Calculated properties

## VHf$_{2}$S$_{2}$Se$_{4}$ in P$\bar{3}$m1, +1.6% [0001] uniaxial strain, lateral dimensions fixed
DFT-LDA results
net spin moment: 0.1 μB per atom

## MoNa$_{2}$F$_{6}$ in P$\bar{3}$1m, biaxially strained by +1.5% in the (10$\bar{1}$0) plane
DFT (PBEsol) results
net spin moment: 0.2 μB per atom